1. InP in F-43m, under a constant hydrostatic pressure of 4 GPa, in tension along [100], other stresses relaxed, stress and strain counted from the hydrostatic state: r²SCAN (remark: past the first instability in r2SCAN) stiffness of the softest long-wavelength acoustic wave (at 25% tensile strain) -0.4 GPa
2. TaAl3 in I4/mmm, D022 structure, under a constant hydrostatic tension of 2 GPa, in tension along [100], other stresses relaxed, stress and strain counted from the hydrostatic state: r²SCAN (remark: past the first instability in r2SCAN) stiffness of the softest long-wavelength acoustic wave (at 13.8% tensile strain) 16.4 GPa
3. SrF₂ (strontium fluoride) in Fm-3m, fluorite-type structure, in tension along [111], other stresses relaxed: r²SCAN stiffness of the softest long-wavelength acoustic wave (at 12.5% tensile strain) 12.1 GPa
4. ZnO (zinc(II) oxide) in P6₃mc, wurtzite structure, in biaxial tension in (10-10), equal strains in the plane, free along its normal: r²SCAN (remark: past the first instability in r2SCAN) stiffness of the softest long-wavelength acoustic wave (at 14% biaxial strain) -24.9 GPa
5. PtCoO₂ (platinum cobalt oxide) in R-3m, delafossite structure, in shear on (0001) along [01-10], other stresses relaxed: r²SCAN stiffness of the softest long-wavelength acoustic wave (at 35% shear strain) 41.2 GPa
6. PdSi (palladium monosilicide) in Pnma, MnP-type structure, axes b < a < c, in shear on (001) along [010], other stresses relaxed: r²SCAN (remark: the structure may change to another form before the highest stress) stiffness of the softest long-wavelength acoustic wave (at 14% shear strain) 9.0 GPa
7. TiSi2 in P6222, C40 structure, in tension along [0001], other stresses relaxed: r²SCAN stiffness of the softest long-wavelength acoustic wave (at 10% tensile strain) 65.0 GPa
8. Ni3Al in Pm-3m, L12 structure, in tension along [100], other stresses relaxed: GGA-PBEsol stiffness of the softest long-wavelength acoustic wave (at 7.5% tensile strain) 15.0 GPa, stiffness of the softest long-wavelength acoustic wave (at 10% tensile strain) 5.3 GPa